The band of the Si-H stretch of SiH bonded to three Si (2 modes per cell) at the reacting site after the step SiH2Cl* → SiH* + HCl(g) (at two bonded surface atoms (Si-SiH2Cl and Si-H)) on otherwise H-covered Si(110) (1.3 nm² cell) was studied in rev-vdW-DF2 (remark: the product may have lower forms), where its intensity-weighted harmonic frequency ΣI_iω_i/ΣI_i equals 2073 cm⁻¹.
The band of the scissor of NH2 bonded to Al (mixed with the scissor of NH2 bonded to Al and Mo; 5 modes per cell) at the reacting site after the step N-H* + MoO2Cl2 → N-MoO2Cl* + HCl on AlN(10-10), with one NH2 on each top Al and one H on each top N (0.9 nm² cell) was studied in DFT-PBEsol (remark: the product may have lower forms), where its intensity-weighted harmonic frequency ΣI_iω_i/ΣI_i equals 1503 cm⁻¹.
Within HSE06 at r2SCAN's lattice, a carbon–magnesium defect pair (C_O–Mg_Hf) in baddeleyite-type hafnium oxide (charge +2, at a 3-fold site of O, C1 symmetry, local vibrational mode: the highest of 3, mainly a stretch of O-C) (remark: its lab check passed, but had no case like this) is found to have an ω_harm of 1352 cm⁻¹.
Within r2SCAN+rVV10, the band of the scissor of CH2 bonded to C and Si (one mode per cell) at the reacting site after the step O-H* + Si(nPr)(OMe)3 → O-Si(nPr)(OMe)2* + MeOH on OH-terminated α-cristobalite SiO2(101) with 4.9 single Si-OH groups per nm² (1.6 nm² surface cell) (remark: such values missed their lab check in r2SCAN+rVV10; the product may have lower forms) is found to have a harmonic vibrational wavenumber ν̃ of 1432 cm⁻¹ and an ω_harm (D in place of H) of 1049 cm⁻¹.
A nitrogen–vacancy defect pair (N_O–V_Al) in sapphire (alumina) (charge +4, C1 symmetry, local vibrational mode: the highest of 3, mainly a stretch of O-N) was studied in HSE06 at r2SCAN's lattice (remark: its lab check passed, but had no case like this), where its ω_harm equals 1704 cm⁻¹.
Within HSE06 at r2SCAN's lattice, a beryllium–hydrogen defect pair (Be_C–H_i) in carbon (space group Fd-3m, #227) (charge -1, Cs symmetry, local vibrational mode: the 3rd highest of 3) is found to have an ω_harm of 1415 cm⁻¹.
The band of the torsion of NH2 bonded to N (mixed with the skeletal bend at Mo bonded to four F and two N; one mode per cell) at the reacting site after the step N-MoF5* + N2H4 → N-MoF4(NHNH2)* + HF (earlier: MoF6 binds at N-H and loses F as HF; one surface proton had also moved) on β-Si3N4(0001) with 6.0 NH2 and 6.0 NH per nm² (1.5 nm² cell) was studied in rev-vdW-DF2 (remark: such values missed their lab check in r2SCAN+rVV10; the product may have lower forms; less sure, as it couples to atoms that were held), where its harmonic vibrational wavenumber ν̃ equals 291 cm⁻¹.
A nitrogen–nitrogen defect pair (N_C–N_i) in 4H-silicon carbide (4H polytype, charge 0, Cs symmetry, local vibrational mode: the 2nd highest of 5) was studied in RPBE at r2SCAN's lattice, where its ω_harm equals 1052 cm⁻¹.
gaseous RhCl3 (name: rhodium trichloride) was studied in ωB97X-D3(BJ) (remark: a ground state's spin is unsure), where its harmonic vibrational frequency of mode 1 of 6 (ascending order) equals 96 cm⁻¹, its harmonic vibrational frequency of mode 2 of 6 (ascending order) equals 97 cm⁻¹, its harmonic vibrational frequency of mode 3 of 6 (ascending order) equals 103 cm⁻¹, its harmonic vibrational frequency of mode 4 of 6 (ascending order) equals 426 cm⁻¹, its harmonic vibrational frequency of mode 5 of 6 (ascending order) equals 444 cm⁻¹ and its harmonic vibrational frequency of mode 6 of 6 (ascending order) equals 444 cm⁻¹.
The band of the rock of GeH3 bonded to Si (mixed with the motion of the slab's own bonds; 2 modes per cell) at the reacting site after the step GeH4(g) → GeH3* + H* (at the two atoms of one dimer (bare Si and bare Si)) on clean Si0.75Ge0.25(001)-2×1 (2.4 nm² surface cell) was studied in r2SCAN+rVV10 (remark: the product may have lower forms), where its intensity-weighted harmonic frequency ΣI_iω_i/ΣI_i equals 469 cm⁻¹ and its ω_harm (D in place of H) equals 386 cm⁻¹.
Within ωB97X-D3(BJ), gaseous TaClBr2⁺ (doublet, cation of: dibromochlorotantalum) is found to have a harmonic vibrational frequency of mode 1 of 6 (ascending order) of 26 cm⁻¹, a harmonic vibrational frequency of mode 2 of 6 (ascending order) of 70 cm⁻¹, a harmonic vibrational frequency of mode 3 of 6 (ascending order) of 91 cm⁻¹, a harmonic vibrational frequency of mode 4 of 6 (ascending order) of 305 cm⁻¹, a harmonic vibrational frequency of mode 5 of 6 (ascending order) of 351 cm⁻¹ and a harmonic vibrational frequency of mode 6 of 6 (ascending order) of 475 cm⁻¹.
Within DFT-r2SCAN, germanium-site boron in zincblende Si0.5Ge0.5 (an ordered alloy, charge -1, Td symmetry, local vibrational mode: the highest of 2, 3-fold degenerate) is found to have an ω_harm of 591 cm⁻¹, an ω_harm (64-site cell, 1 k-point) of 602 cm⁻¹ and a harmonic vibrational frequency with the defect's ¹¹B replaced by ¹⁰B of 614 cm⁻¹.
Within ωB97X-D3(BJ), gaseous SbO(OH) (name: hydroxooxoantimony) is found to have a harmonic vibrational frequency of mode 1 of 6 (ascending order) of 240 cm⁻¹, a harmonic vibrational frequency of mode 2 of 6 (ascending order) of 503 cm⁻¹, a harmonic vibrational frequency of mode 3 of 6 (ascending order) of 651 cm⁻¹, a harmonic vibrational frequency of mode 4 of 6 (ascending order) of 853 cm⁻¹, a harmonic vibrational frequency of mode 5 of 6 (ascending order) of 924 cm⁻¹ and a harmonic vibrational frequency of mode 6 of 6 (ascending order) of 3827 cm⁻¹.
A silicon–vacancy defect pair (Si_Hf–V_O) in hafnium silicate (space group I41/amd, #141) (charge +2, Cs symmetry, local vibrational mode: the 5th highest of 5, mostly of atoms other than the defect's Si, in a phonon gap) was studied in DFT-r2SCAN (remark: its lab check passed, but had no case like this; may lie within the host's longitudinal optical band), where its ω_harm equals 700 cm⁻¹ and its harmonic frequency with the defect's ²⁸Si replaced by ³⁰Si equals 699 cm⁻¹.
gaseous VO2 (name: vanadium dioxide) was studied in ωB97X-D3(BJ), where its harmonic vibrational frequency of mode 1 of 3 (ascending order) equals 285 cm⁻¹, its harmonic vibrational frequency of mode 2 of 3 (ascending order) equals 1036 cm⁻¹ and its harmonic vibrational frequency of mode 3 of 3 (ascending order) equals 1075 cm⁻¹.
Within RPBE at r2SCAN's lattice, a vacancy–hydrogen defect pair (V_Se–H_i) in zincblende zinc selenide (space group F-43m, #216) (charge +1, C2v symmetry, local vibrational mode: the 2nd highest of 3, a bend or wag of H across its bonds to Zn and Zn) is found to have an ω_harm (64-site cell, 1 k-point) of 797 cm⁻¹.